Calculated properties

* Rh₃Ir (Pm-3m), +3% uniaxial deformation along [001], cell otherwise fixed: PET-OMat-S (machine-learned potential) lowest optical-branch frequency at the BZ center (negative for an imaginary mode) 124.5 1/cm
* In₃AlN₂As₂ (Cm), fixed Ga₃AlN₂As₂ cell: PET-OMat-S (machine-learned potential) lowest optical-branch frequency at the BZ center (negative for an imaginary mode) 11.84 1/cm
* copper aluminum ditelluride (R3m): DFT-PBEsol lowest optical-branch frequency at the BZ center (negative for an imaginary mode) 38.37 1/cm
* Ca₂AlGaSb₂O₁₀ (C2): MACE-MPA-0 (machine-learned potential) lowest optical-branch frequency at the BZ center (negative for an imaginary mode) 63.29 1/cm